Calculated properties

TaNb2W2Mo (Amm2) was studied in TM, where its N(E) within ~0.4 eV of E<sub>F</sub> equals 0.727 states/eV per atom. Within TM, a Mn-on-Ag substitution (Mn<sub>Ag</sub>) (site 1 of 2) in SnGaAg<sub>2</sub>Se<sub>4</sub> (I-4) (1 in every 10 substituted) is found to have a N(E) within ~0.4 eV of E<sub>F</sub> of 0.229 states/eV per atom, a spin polarisation of the electronic states near the Fermi level of 16.96 %, a net spin magnetisation per cell of 3.104 μ_B and a largest on-site spin moment of 4.078 μ_B. A Pd-on-Cu substitution (Pd<sub>Cu</sub>) in Cu<sub>4</sub>IrNb (F-43m) (1 in every 16 substituted) was studied in HSE06, where its N(E) within ~0.4 eV of E<sub>F</sub> equals 0.276 states/eV per atom. Zr<sub>3</sub>N<sub>2</sub> (R-3c) was studied in r2SCAN, where its N(E) within ~0.4 eV of E<sub>F</sub> equals 0.474 states/eV per atom. Within HSEsol, Sn substituting for Ga in PdNiCuGa (I-4m2) (1 in 8) is found to have a N(E) within ~0.4 eV of E<sub>F</sub> of 0.224 states/eV per atom. K substituting for Rb (site 1 of 2) in Rb2Mo3As3 (P-6m2) (1 in 8) was studied in HSE06, where its N(E) within ~0.4 eV of E<sub>F</sub> equals 0.303 states/eV per atom. CuNiP (F-43m) was studied in r2SCAN, where its N(E) within ~0.4 eV of E<sub>F</sub> equals 0.577 states/eV per atom. Within rMS-RPBEl, a Hf-on-Ti substitution (Hf<sub>Ti</sub>) (next to 4 Co, 4 Mo and 6 Ti) in Co<sub>3</sub>MoTi<sub>4</sub> (P4/mmm) (1 in every 16 substituted) is found to have a N(E) within ~0.4 eV of E<sub>F</sub> of 0.976 states/eV per atom.